{"formula": "α-cristobalite SiO2(101) with 4.9 single silanols per nm²", "case": "O atom (in C4H13N2O3Si; bonded to O and Si) of the adsorbed product of the step O-SiH(NMe2)2* + O3 → O-Si(NMe2)2(OOOH)* (earlier: SiH(NMe2)3 binds at O-H and loses NMe2 as HNMe2), coverage 0.61 per nm²", "xc": "PBEsol ΔSCF on r²SCAN+rVV10 geometries", "remark": "its lab check passed, but had no case like this; the product may have lower forms; less sure, as electrons probably drifted into a level that the hole pulls down", "core-level O 1s binding energy (from the vacuum level of the adsorbate-free surface, calibrated to one measured line) [eV]": 538.49, "core-level O 1s binding-energy shift (relative to the substrate's own line) [eV]": 0.55}
{"formula": "hydroxylated α-Al2O3(0001) surface with 15.3 bridging OH groups per nm²", "case": "surface O atom (bonded to 2 Al, and to Zr of the adsorbate; 0.1 Å above the adsorbate-free surface's top heavy atom; one of 2 alike) beside the adsorbed product of the step O-H* + O-Zr(C5H5)(NMe2)2* → (O)2Zr(C5H5)(NMe2)* + HNMe2 (earlier: ZrCp(NMe2)3 binds at O-H and loses NMe2 as HNMe2), at a coverage of 0.73/nm²", "xc": "HSE06 ΔSCF on r²SCAN+rVV10 geometries", "remark": "its lab check passed, but had no case like this; the product may have lower forms", "core-level O 1s binding energy (from the vacuum level of the adsorbate-free surface, calibrated to one measured line) [eV]": 533.87, "core-level O 1s binding-energy shift (relative to the substrate's own line) [eV]": -0.29}
{"formula": "hydroxylated monoclinic HfO2(-111), with 2.3 terminal OH and 2.3 bridging OH per nm²", "case": "surface O atom (bonded to H and Hf, and to Si of the adsorbate; accepting an H bond from O; level with the adsorbate-free surface's top heavy atom) beside intact adsorbed SiH3(NEt2), coverage 0.76 per nm²", "xc": "r²SCAN ΔSCF on r²SCAN+rVV10 geometries", "remark": "its lab check passed, but had no case like this", "core-level O 1s binding energy (from the vacuum level of the adsorbate-free surface, calibrated to one measured line) [eV]": 537.66, "core-level O 1s binding-energy shift (relative to the substrate's own line) [eV]": 2.45, "initial-state part of the O 1s shift (relative to the substrate's own line) [eV]": 1.29, "final-state (screening) part of the O 1s shift (relative to the substrate's own line) [eV]": 1.16}
{"formula": "pristine p(2×2)-reconstructed Si(100) with buckled dimers", "case": "O atom (bonded to Mo, and to Si of the surface; O-Mo 1.89 Å, O-surface Si 1.68 Å) of intact adsorbed MoO2Cl2, at a coverage of 0.85/nm²", "xc": "r²SCAN ΔSCF on r²SCAN+rVV10 geometries", "remark": "its lab check passed, but had no case like this; at best metastable, as a reacted form is lower; less sure, as electrons probably drifted into a level that the hole pulls down", "core-level O 1s binding energy (from the vacuum level of the adsorbate-free surface, calibrated to one measured line) [eV]": 536.22}
{"formula": "hydroxylated (010) surface of β-Ga2O3 with OH densities of 5.8 nm⁻² (terminal) and 5.8 nm⁻² (bridging)", "case": "surface O atom (bonded to 2 H and Ga; donating 2 H bonds to O; 0.5 Å below the adsorbate-free surface's top heavy atom) beside the adsorbed product of the step O-GaMe2* → O-Ga(CH2)* + CH4 (earlier: GaMe3 binds at O-H and loses Me as CH4), at a coverage of 0.73/nm²", "xc": "HSE06 ΔSCF on r²SCAN+rVV10 geometries", "remark": "its lab check passed, but had no case like this; the product may have lower forms", "core-level O 1s binding energy (from the vacuum level of the adsorbate-free surface, calibrated to one measured line) [eV]": 537.89, "core-level O 1s binding-energy shift (relative to the substrate's own line) [eV]": 2.13}
{"formula": "clean Pt(111) surface", "case": "O atom (bonded to 3 Pt of the surface) of reacted O3 (split into O2 (on Pt) and O (on Pt)), at a coverage of 0.94/nm²", "xc": "r²SCAN ΔSCF on r²SCAN+rVV10 geometries", "remark": "other products may be lower", "core-level O 1s binding energy (from the Fermi level, calibrated to one measured line) [eV]": 529.87}
{"formula": "clean Pd(111) surface", "case": "O atom (in OH; bonded to H, and to 3 Pd of the surface) of the adsorbed product of the step H2O → OH* + H* (H2O dissociates at a bond to H), at a coverage of 0.95/nm²", "xc": "PBEsol ΔSCF on r²SCAN+rVV10 geometries", "remark": "the product may have lower forms", "core-level O 1s binding energy (from the Fermi level, calibrated to one measured line) [eV]": 530.69}
{"formula": "hydroxylated monoclinic ZrO2(-111) surface (4.5 bridging OH/nm²)", "case": "surface O atom (bonded to H and Zr, and to Ga of the adsorbate; accepting an H bond from O; 0.4 Å above the adsorbate-free surface's top heavy atom) beside intact adsorbed GaMe3, at a coverage of 0.75/nm²", "xc": "HSE06 ΔSCF on r²SCAN+rVV10 geometries", "remark": "its lab check passed, but had no case like this; a bond of the surface opens", "core-level O 1s binding energy (from the vacuum level of the adsorbate-free surface, calibrated to one measured line) [eV]": 536.09, "core-level O 1s binding-energy shift (relative to the substrate's own line) [eV]": 1.46}
{"formula": "hexagonal La2O3(0001) hydroxylated to 10.0 OH groups/nm²", "case": "surface O atom (bonded to H and 2 La, and to Al of the adsorbate; 0.2 Å above the adsorbate-free surface's top heavy atom) beside the adsorbed product of the step O-AlCl2* + H2O → O-AlCl(OH)* + HCl (earlier: AlCl3 monomer binds at O-H and loses Cl as HCl), at a coverage of 0.83/nm²", "xc": "HSE06 ΔSCF on r²SCAN+rVV10 geometries", "remark": "its lab check passed, but had no case like this; one of several forms of this termination; the surface is metastable, as it has a lower form; the product may have lower forms; a little less sure, as it converged slowly", "core-level O 1s binding energy (from the vacuum level of the adsorbate-free surface, calibrated to one measured line) [eV]": 535.73}
{"formula": "fluorinated rutile TiO2(110) surface (5.2 terminal F/nm², 5.2 bridging F/nm²)", "case": "O atom (bonded to H and C, and to Ti of the surface; donating an H bond to F) of intact adsorbed MeOH, at a coverage of 0.87/nm²", "xc": "r²SCAN ΔSCF on r²SCAN+rVV10 geometries", "remark": "its lab check passed, but had no case like this; one of several forms of this termination; the surface is metastable, as it has a lower form", "core-level O 1s binding energy (from the vacuum level of the adsorbate-free surface, calibrated to one measured line) [eV]": 539.64, "core-level O 1s binding-energy shift (relative to the substrate's own line) [eV]": 2.56, "initial-state part of the O 1s shift (relative to the substrate's own line) [eV]": 0.71, "final-state (screening) part of the O 1s shift (relative to the substrate's own line) [eV]": 1.85}
{"formula": "bare wurtzite ZnO(10-10) surface", "case": "O atom (in C3H7O; bonded to C, and to 2 Zn of the surface) of the adsorbed product of the step Ti(OiPr)4 → Ti(OiPr)3* + OiPr*, at a coverage of 0.75/nm²", "xc": "PBEsol ΔSCF on r²SCAN+rVV10 geometries", "remark": "its lab check passed, but had no case like this; the product may have lower forms", "core-level O 1s binding energy (from the vacuum level of the adsorbate-free surface, calibrated to one measured line) [eV]": 535.86, "core-level O 1s binding-energy shift (relative to the substrate's own line) [eV]": 0.24}
{"formula": "H/Ge(100)-(2×1) (1 ML, one H per dimer atom)", "case": "O atom (in HO3; bonded to H and O) of reacted O3 (turned into HO3 (with H from the slab, on Ge)), at a coverage of 0.78/nm²", "xc": "HSE06 ΔSCF on r²SCAN+rVV10 geometries", "remark": "other products may be lower; less sure, as electrons probably drifted into a level that the hole pulls down", "core-level O 1s binding energy (from the vacuum level of the adsorbate-free surface, calibrated to one measured line) [eV]": 537.76}
{"formula": "clean Ti(0001) surface", "case": "O atom (in CO; bonded to C, and to 3 Ti of the surface) of the adsorbed product of the step CoCp(CO)2 → Co(C5H5)(CO)* + CO*, at a coverage of 0.84/nm²", "xc": "r²SCAN ΔSCF on r²SCAN+rVV10 geometries", "remark": "its lab check passed, but had no case like this; the product may have lower forms", "core-level O 1s binding energy (from the Fermi level, calibrated to one measured line) [eV]": 532.39}
{"formula": "amorphous Al2O3 film with W(110) top and bottom electrodes and 6.2 × 10¹⁴ cm⁻² of extra oxygen", "case": "O atom (bonded to 1 Si at 1.66 Å and 3 Al at 1.96 to 2.05 Å; bonded to the added Si; 3.2 Å into the amorphous Al2O3 from the electrode's outer plane) at Si on Al's site (3.1 Å into the amorphous Al2O3 from the electrode's outer plane) in a stack", "xc": "r²SCAN ΔSCF", "remark": "atoms' shifts narrowly missed their lab check; one small model of the interface; the stack has a lower, rebuilt form; includes a wider rearrangement of the stack; the oxide's binding energies are probably too high", "core-level O 1s binding energy (from the Fermi level, calibrated to one measured line) [eV]": 533.18}
{"formula": "Ir(111)-(2×2)-O (θ = 1/4, fcc sites)", "case": "O atom (in C3CoNO4; bonded to C; O-C 1.17 Å) of reacted Co(CO)3(NO) (split into C2CoNO3 (on Ir) and CO (on Ir and O)), at a coverage of 0.98/nm²", "xc": "PBEsol ΔSCF on r²SCAN+rVV10 geometries", "remark": "its lab check passed, but had no case like this; other products may be lower", "core-level O 1s binding energy (from the Fermi level, calibrated to one measured line) [eV]": 531.10}
{"formula": "monoclinic HfO2(010) between W(110) electrodes with 5.6 more O per nm²", "case": "O atom (bonded to 1 W at 1.99 Å and 2 Hf at 2.09 to 2.14 Å; 2.2 Å from the defect's centre; 2.1 Å into the monoclinic HfO2(010) from the electrode's outer plane) at an O vacancy (1.8 Å into the monoclinic HfO2(010) from the electrode's outer plane) in a stack", "xc": "PBEsol ΔSCF on r²SCAN geometries", "remark": "atoms' shifts narrowly missed their lab check; one small model of the interface; the oxide's binding energies are probably too high", "core-level O 1s binding energy (from the Fermi level, calibrated to one measured line) [eV]": 530.57}